Simulation summary

formula	symmetry	system	method	remark	result
Al3Co4Si(110) slab	P4/mmm	-	BEEF-vdW, on RPBE's structures	-	BEEF-vdW-computed energy of adsorption for COOH -1.38 eV; COOH adsorption energy minus HCOO adsorption energy using the BEEF-vdW functional 0.42 eV; BEEF-vdW-computed energy of adsorption for HCOO -1.80 eV
AlCo2Ge2(0001) slab	P-3m1	slab: large	BEEF-vdW, on RPBE's structures	-	BEEF-vdW-computed energy of adsorption for COOH -0.32 eV; BEEF-vdW-computed energy of adsorption for HCOO -0.52 eV; COOH adsorption energy minus HCOO adsorption energy using the BEEF-vdW functional 0.20 eV
Ga2CdAg3Te6(100) slab	Pm	slab: large	BEEF-vdW, on RPBE's structures	relaxed again to a volume 11% larger than its try's	BEEF-vdW-computed energy of adsorption for COOH -0.42 eV; BEEF-vdW-computed energy of adsorption for HCOO -0.38 eV; COOH adsorption energy minus HCOO adsorption energy using the BEEF-vdW functional -0.04 eV